First-principles data

- CCl3F3Si (C2/m), at a pressure of 3 GPa: BEEF-vdW conduction-band effective mass 2.10 m0
- Mg2HgZn2Te5 (R3m): PBEsol conduction-band effective mass 0.07 m0
- LiH3O2 (C2/m), +1.5% biaxial strain in the (001) plane, other dimensions held: r2SCAN+D4 conduction-band effective mass 0.56 m0
- LiIBr2 (R-3m): SCAN conduction-band effective mass 0.39 m0
- Ga2B2P3Sb (R3m), +1.5% biaxial strain in the (0001) plane: HSE06 conduction-band effective mass 0.23 m0
- Al2Si4S11 (P-1): rev-vdW-DF2 conduction-band effective mass 0.92 m0
- La2Zr2O7 (C2/m): PBEsol conduction-band effective mass 0.54 m0
- Ge2ZnO3 (P2_1/m): LAK (remark: doubtful) conduction-band effective mass 1.73 m0